| Crystal | Space group | Case | Functional | Remark | Result |
|---|---|---|---|---|---|
| bare Cu(111) | - | intact adsorbed aniline, coverage 1.14 per nm² | r2SCAN on r2SCAN+rVV10 geometries | - | work function after adsorption 3.57 eV |
| HfF<sub>4</sub> (amorphous) | - | reaction Hf* + 4 F* + 4 HCl(g) → Hf vacancy + HfCl4(g) + 4 HF(g) at a top Hf atom (originally bonded to 6 F), A = 1.39 nm² per surface cell | ωB97M-V//r2SCAN+rVV10 | r2SCAN+rVV10 missed its lab check on which materials etch; one site of one small amorphous model | overall ΔE per removed atom 3.81 eV |
| C | Fd-3m | Mg on C's site, charge 0, spin 1, about C3v symmetry | DFT-HSE06 | - | net spin magnetization summed over all C sites 1.87 electrons; net spin magnetization summed over all Mg sites 0.13 electrons |
| clean ruthenium (0001) surface | - | reaction [C6H4N3]H* + Hf(NMe2)4 → [C6H4N3]Hf(NMe2)3* + HNMe2 (Hf(NMe2)4 = tetrakis(dimethylamido)hafnium) at a full inhibitor layer of benzotriazole (bound by benzotriazole → C6H5N3*; 1.9 per nm²), slab cell with a surface area of 1.57 nm² | r2SCAN+rVV10 | - | reacting H-N distance at the transition state (shorter of two) 1.22 Å; max of the two reacting H-N distances at the TS 1.37 Å; reacting Hf-N distance at the transition state (shorter of two) 2.20 Å; max of the two reacting Hf-N distances at the TS 3.50 Å |
| koutekite (Cu<sub>5</sub>As<sub>2</sub>) | - | r²SCAN geometry, c < a < b setting | LAK + Boltzmann transport with a constant relaxation time | the same calculation in r2SCAN missed its lab check on Hall coefficients for a constant mean free path | ordinary Hall effect (OHE) coefficient in a weak a-axis magnetic field at 295 K (negative for electrons) 0.810 ×10⁻¹⁰ m³/C; weak-field ordinary Hall coefficient at 295 K with the magnetic field along the b axis 0.656 ×10⁻¹⁰ m³/C; low-field ordinary Hall coefficient R<sub>H</sub> at 295 K for B ∥ c 1.51 ×10⁻¹⁰ m³/C; directionally averaged low-field Hall coefficient R<sub>0</sub> at T = 295 K 0.994 ×10⁻¹⁰ m³/C |
| Si(111) with one H on each top Si atom | - | etch step Cl(g) → Cl (on the site's own Si), with none of the surface's bonds parted (the first reaction of Cl• near the Si-Si back bond of (*Si)3SiCl), A = 1.15 nm² per surface cell | HSE06-D3(BJ)//r2SCAN+rVV10 | not checked against measurements; its electronic state is in doubt; without the halogen atom's spin-orbit coupling | E(product) − E(separated reactants) -0.97 eV |
| adsorbate-free Mo(110) | - | Cl atom (bonded to 3 Mo of the surface) of adsorbed atomic Cl, at a coverage of 0.89/nm² | r2SCAN+rVV10 | - | shortest Cl–Mo bond length to the surface 2.50 Å; Cl-Mo bond length to surface (max) 2.57 Å; Δz above the uppermost heavy atom of the adsorbate-free surface 1.9 Å |
| InGaZnO<sub>4</sub> in the amorphous state | - | Zn atom (neighbours O at 1.92 and 2.00 Å; nearest metal Zn at 2.74 Å; 1.84 Å from the defect) with the most spin in its sphere at an O vacancy (charge +1; the missing O was bonded to 1 Ga and 2 Zn; nearest metals Zn at 1.8 Å, Zn at 2.6 Å, Ga at 3.5 Å, Zn at 3.6 Å and Zn at 3.6 Å) | DFT-r2SCAN | not checked against measurements; a learned potential made the glass; it may ionize in a larger cell; the isotropic part lacks core polarization; this form is never the stable one in HSE06 | a<sub>iso</sub>(⁶⁷Zn) 721 MHz; zinc-67 principal hyperfine parameter A of smallest magnitude 712 MHz; intermediate-magnitude ⁶⁷Zn A-tensor principal component 713 MHz; principal ⁶⁷Zn HFCC (largest in magnitude) 739 MHz |